r2SCAN gives iodine trapped by the nickel vacancy in Ni$_3$Al (Pm-3m) (I with 11 Ni and 1 Al neighbors, one Al leaving its site to form the antisite Al_Ni) (remark: run without spin, though r2SCAN would give the crystal moments) a d$_{min}$(I-Ni) of 2.44 angstrom, a d$_{min}$(I-Al) of 2.77 angstrom and an I offset from the closest perfect-lattice Al position (a vacancy) of 0.18 angstrom.